Calculated properties

Within r2SCANh, a neutral S vacancy (site 1 of 4) in SnPtS4 in P-3m1 (36-atom cell) is found to have a calculated largest eigenvalue gap in the neighborhood of the Fermi level of 1.336 eV and a calculated highest occupied to lowest unoccupied eigenvalue gap of 1.336 eV.
Within r²SCAN, the neutral O self-interstitial in Na3OPS3 in Cmc21 (32-atom cell) is found to have a calculated largest eigenvalue gap in the neighborhood of the Fermi level of 3.253 eV and a calculated highest occupied to lowest unoccupied eigenvalue gap of 3.253 eV.